Computed values

1. Ta2V3Co [R-3m], neutral N interstitial, 24-atom cell, from the pure elements: MS-B86bl (remark: doubtful: it includes the strain energy of another functional's geometry) formation energy E_f -0.3 eV
2. Mg7Zn [P3m1], neutral Mg-on-Zn antisite, 72-atom cell, Mg-rich: AM05 (remark: doubtful: it includes the strain energy of another functional's geometry) formation energy E_f 0.0 eV